compound  space group  system  theory  remark  result  lab value
V2CrS4Se2  P3m1  +2.25% biaxial strain in the (0001) plane, other dimensions held  HSE06 hybrid DFT  doubtful: the cells may be in different spin or electronic states, so their differences needn't come from the stated change  net spin moment 0.2 Bohr magnetons per atom  -
Ba2AgIn2O6  C2/m  -  r2SCAN meta-GGA  -  enthalpy of formation -1.8 eV/atom  -
La4SnSbTe2  P2/m  -  MACE-MPA-0 (machine-learned potential)  -  lowest optical phonon frequency at Γ (imaginary shown as negative) 54.83 cm-1  -
Nb3In  P4/mmm  -  HISS  -  K_0 163 GPa  -
SnS2  -  2D slab, +1% biaxial strain in its plane  PBEsol+D3(BJ)  -  total energy per atom referenced to zero strain 2.084 meV/atom; mean normal membrane stress (tension positive) 0.912 N/m  -
Co2Pt3Ni2  R3m  -  EAM (force field)  -  V/N 13 Å³ per atom  -
C20H20AsF6O4S12  P-1  at 1 GPa  r2SCAN+D3(BJ)  -  lowest optical phonon frequency at Γ (imaginary shown as negative) 40.56 cm-1  -
BeMg2SeTe2  Imm2  -2.4% biaxial strain in the (010) plane  HSE06 hybrid DFT  -  V/N 26 Å³ per atom  -
SrOsF6  R-3  -  r2SCAN-L  -  largest local spin magnetic moment μ_spin 1.567 μ_B  -
PdSn4  Ccce  +2% biaxial strain in the (001) plane  r2SCAN meta-GGA  -  longest Sn–neighbour distance in the first coordination sphere 2.826 Å; lattice strain Δd/d_0 of the (001) planes -2.726 %  -
PuCo2  Fd-3m  -  MACE-MPA-0 (machine-learned potential)  -  lowest optical phonon frequency at Γ (imaginary shown as negative) 88.60 cm-1  -
SnTiO3  I4/m  -  WC  -  calculated smallest direct gap 1.294 eV  -
BaCdAsF  P4/nmm  -1.5% uniaxial strain along [001]  evGW0@PBEsol  -  calculated band gap 1.6 eV  -
LiVTe2  P-6m2  -  MGGAC  -  average DOS within approximately ±0.4 eV of the Fermi level 0.589 states/eV per atom  -
Fe4Co8Ga3Si  Pm-3m  -  r2SCAN meta-GGA  -  V/N 11 Å³ per atom  -
Pu2O3  P-3m1  -  TM  doubtful  average DOS within approximately ±0.2 eV of the Fermi level 1.361 states/eV per atom; spin polarisation near the Fermi level 100 %  -
Cu5Ni3  Cmmm  -  GGA-PBEsol  -  average DOS within approximately ±0.2 eV of the Fermi level 0.889 states/eV per atom  -
Nb3AlN2  P63/mmc  -3% biaxial strain in the (0001) plane  r2SCAN+SOC  -  calculated band gap 0.0 eV  -
MgTa2B6  P6/mmm  -  DFT-LDA  -  enthalpy of formation -0.6 eV/atom  -
RbLiZnTe2  I-4m2  on the lattice of KLiZnTe2  EV93  -  electron effective mass 0.23 m_e  -
PtCo4  I4/m  -  PET-OMat-S (machine-learned potential)  without LO-TO splitting  highest optical phonon frequency at Γ 234 cm-1  -
Cr6Al2O  P-3m1  -  r2SCAN meta-GGA  -  crystallographic density D_x 6.147 g/cm³; mean nearest-neighbour distance 2.112 Å; lattice constant a 5.201 Å; c 4.404 Å; average first-shell bond length around the Cr site 1.981 Å  -
Ba2IrO4  I4/mmm  -  r2SCAN meta-GGA  -  average DOS within approximately ±0.2 eV of the Fermi level 0.519 states/eV per atom  -
Ag5PdAl  P1  at 4 GPa  r2SCAN meta-GGA  -  longest Pd–neighbour distance in the first coordination sphere 2.974 Å; volume strain ε_V -3.136 %  -
BaPdP  P63/mmc  -  GGA-PBEsol  -  crystallographic density D_x 6.438 g/cm³; mean nearest-neighbour distance 2.725 Å; lattice constant a 4.164 Å; c 9.437 Å; average nearest-neighbor distance at the 12-coordinate Ba site 3.368 Å  -
PbGeSi4N8  I-4  +1.5% shear strain between [100] and [001]  r2SCAN meta-GGA  doubtful  directional harmonic mean hole mass ⟨1/m_h*⟩⁻¹ 1.456 m_e  -
FeCo9Pd2  P3m1  on the lattice of FeCo9Ni2  HSE06 hybrid DFT  doubtful: the cell isn't fully relaxed  calculated band gap 0.0 eV  -
In2Al4As5P  P3m1  -  r2SCAN meta-GGA  -  V/N 24 Å³ per atom  -
ScZr2As  Cmcm  -  GGA-PBEsol  -  lowest optical phonon frequency at Γ (imaginary shown as negative) 98.97 cm-1  -
TiGeO4  I-4  -  HSE06 hybrid DFT  -  calculated band gap 6.2 eV  -
Nb5W4  I4/mmm  -1.5% biaxial strain in the (001) plane  r2SCAN meta-GGA  -  lattice strain Δd/d_0 of the (001) planes 1.557 %  -
4H-SiC  -  -  GGA-PBEsol  -  electron effective mass 0.35 m_e  electron mass 0.36 m_e (4H, 300 K)